Simulation summary

| crystal | symmetry | system | method | remark | result |
|---|---|---|---|---|---|
| cubic Mo | Im$\bar{3}$m | atomic Br_ads on the (110) face, Br adsorbed at the step and coordinated to 2 Mo in the edge row and 1 Mo in the terrace, on unreconstructed stepped (5 4 $\bar{1}$) with 11.5 Å terraces and steps parallel to [1$\bar{1}$1], one Br every 8.1 Å along the step | DFT (PBEsol) | converged only to about 0.04 eV | change in the work function from the clean surface's -0.05 eV |
| Si-I | - | ($\mathrm{Zn_{Si}}$–$\mathrm{Cr_{i}}$) defect complex, net magnetization 3 μB (q = +1), 4 μB (q = 0) | HISS | - | mass-weighted displacement ΔQ between the charge states (+1/0) 1.42 amu^½ Å; largest displacement of an atom between the charge states (+1/0) 0.09 Å |